Computed values

[RPBE ΔSCF on r2SCAN+rVV10 geometries] clean W(110), surface W atom (bonded to 10 W, and to N and Zr of the adsorbate; 0.1 Å above the adsorbate-free surface's top heavy atom) beside intact adsorbed ZrCp(NMe2)3, coverage 0.88 per nm² (remark: its lab check passed, but had no case like this; partly dissociated, with a bond stretched by over 18%): W 4f7/2 binding energy (referenced to the Fermi level, calibrated to one measured line) = 31.17 eV, W 4f7/2 chemical shift referenced to the substrate's own W 4f7/2 line = -0.22 eV